{"formula": "Y6CO2N2", "sg": "C2/m", "xc": "r²SCAN", "mean atoms-in-molecules (AIM) basin volume for Y [Å3]": 15.3, "mean atoms-in-molecules (AIM) basin volume for C [Å3]": 19.4, "mean atoms-in-molecules (AIM) basin volume for O [Å3]": 14.3, "mean atoms-in-molecules (AIM) basin volume for N [Å3]": 16.5}
{"formula": "Pt5Ba2Ge4", "sg": "Cmce", "xc": "r²SCAN", "mean atoms-in-molecules (AIM) basin volume for Ba [Å3]": 26.0, "mean atoms-in-molecules (AIM) basin volume for Pt [Å3]": 23.0, "mean atoms-in-molecules (AIM) basin volume for Ge [Å3]": 16.7}
{"formula": "Ni3MgCa2As4", "sg": "P-4m2", "xc": "r²SCAN", "mean atoms-in-molecules (AIM) basin volume for Ca [Å3]": 13.5, "mean atoms-in-molecules (AIM) basin volume for Mg [Å3]": 5.8, "mean atoms-in-molecules (AIM) basin volume for Ni [Å3]": 15.0, "mean atoms-in-molecules (AIM) basin volume for As [Å3]": 24.0}
{"formula": "C2H8FN4O4P", "sg": "Cc", "xc": "r²SCAN+rVV10", "mean atoms-in-molecules (AIM) basin volume for C [Å3]": 4.1, "mean atoms-in-molecules (AIM) basin volume for H [Å3]": 2.5, "mean atoms-in-molecules (AIM) basin volume for P [Å3]": 2.9, "mean atoms-in-molecules (AIM) basin volume for O [Å3]": 17.5, "mean atoms-in-molecules (AIM) basin volume for N [Å3]": 15.5, "mean atoms-in-molecules (AIM) basin volume for F [Å3]": 15.4}
{"formula": "In5CuPu", "sg": "P4/mmm", "xc": "r²SCAN", "mean atoms-in-molecules (AIM) basin volume for Pu [Å3]": 22.7, "mean atoms-in-molecules (AIM) basin volume for Cu [Å3]": 16.5, "mean atoms-in-molecules (AIM) basin volume for In [Å3]": 24.7}
{"formula": "Pd2BaGe", "sg": "R-3m", "xc": "r²SCAN", "mean atoms-in-molecules (AIM) basin volume for Ba [Å3]": 28.1, "mean atoms-in-molecules (AIM) basin volume for Pd [Å3]": 22.3, "mean atoms-in-molecules (AIM) basin volume for Ge [Å3]": 21.2}
{"formula": "Pt3Fe2", "sg": "Fdd2", "xc": "r²SCAN", "mean atoms-in-molecules (AIM) basin volume for Fe [Å3]": 9.9, "mean atoms-in-molecules (AIM) basin volume for Pt [Å3]": 17.5}
{"formula": "Sn2Mg2Sr", "sg": "P4/nmm", "xc": "r²SCAN", "mean atoms-in-molecules (AIM) basin volume for Sr [Å3]": 22.5, "mean atoms-in-molecules (AIM) basin volume for Mg [Å3]": 8.2, "mean atoms-in-molecules (AIM) basin volume for Sn [Å3]": 50.7}